Computed values

According to ωB97M-V/SMD//B3LYP-D4 with no outer waters, the conversion of aqueous [Pd(H2O)4]²⁺ to [Pd(NO3)(H2O)3]⁺ by uptake of NO3⁻ and loss of H2O (ligand, in any protonation state: nitrate) (remark: this method missed its lab check; the method's mean absolute error on like measurements is 8.1 log units) has a log10 of the binding constant at 25 °C of 4.9 and a standard Gibbs energy of reaction at 25 °C of -28.1 kJ/mol.
According to r²SCAN-D4/SMD//B3LYP-D4 with 12 explicit outer waters, the aqueous equilibrium [Ag(H2O)4]⁺ + S2O3²⁻ ⇌ [Ag(S2O3)(H2O)]⁻ + 3 H2O (ligand, in any protonation state: thiosulfate) (remark: the same calculation in ωB97M-V/SMD missed its lab check; the method's mean absolute error on like measurements is 1.9 log units) has a log10 of the binding constant at 25 °C of 7.6.
According to PBE0-D3(BJ)/SMD//B3LYP-D4 with no outer waters, the stepwise complex formation [RuF4(H2O)2]⁻ + F⁻ ⇌ [RuF5(H2O)]²⁻ + H2O in water (remark: the same calculation in ωB97M-V/SMD missed its lab check; the method's mean absolute error on like measurements is 8.8 log units) has a log10 of the binding constant at 25 °C of 6.8.
According to ωB97M-V/SMD//B3LYP-D4 with 12 explicit outer waters, the conversion of [Cd(H2O)7]²⁺ to dissolved [Cd(C4H4O6)(H2O)5] in water with uptake of one C4H4O6²⁻ and loss of 2 H2O (ligand, in any protonation state: L-tartrate) (remark: this method missed its lab check; the method's mean absolute error on like measurements is 1.8 log units) has a log10 of the binding constant at 25 °C of 3.5 and a standard Gibbs energy of reaction at 25 °C of -20.2 kJ/mol.
At the PBE0-D3(BJ)/SMD//B3LYP-D4 with no outer waters level, the aqueous equilibrium [Cu(CN)2(H2O)2]⁻ + CN⁻ ⇌ [Cu(CN)3]²⁻ + 2 H2O (ligand, in any protonation state: cyanide) (remark: the same calculation in ωB97M-V/SMD missed its lab check; the method's mean absolute error on like measurements is 8.8 log units) shows a log10 of the binding constant at 25 °C of 10.4.
According to PBE0-D3(BJ)/SMD//B3LYP-D4 with 12 explicit outer waters, the aqueous equilibrium [Pb(H2O)6]²⁺ + NH2OH ⇌ [Pb(NH2OH)(H2O)5]²⁺ + H2O (ligand, in any protonation state: hydroxylamine) (remark: the same calculation in ωB97M-V/SMD missed its lab check; the method's mean absolute error on like measurements is 2.2 log units) has a log10 of the binding constant at 25 °C of 3.1.
At the LC-ωPBE-D3(BJ)/SMD//B3LYP-D4 with no outer waters level, the aqueous equilibrium [Co(H2O)6]²⁺ + P2O7⁴⁻ ⇌ [Co(P2O7)(H2O)4]²⁻ + 2 H2O (ligand, in any protonation state: pyrophosphate) (remark: the same calculation in ωB97M-V/SMD missed its lab check; the method's mean absolute error on like measurements is 8.8 log units) shows a log10 of the binding constant at 25 °C of 28.1.
According to r²SCAN-D4/SMD//B3LYP-D4 with 12 explicit outer waters, the displacement of 2 H2O from aqueous [Ru(H2O)6]³⁺ by one C3H6NO3⁻ anion to form [Ru(C3H6NO3)(H2O)4]²⁺ (ligand, in any protonation state: L-serinate) (remark: the same calculation in ωB97M-V/SMD missed its lab check; the method's mean absolute error on like measurements is 1.9 log units) has a log10 of the binding constant at 25 °C of 13.7.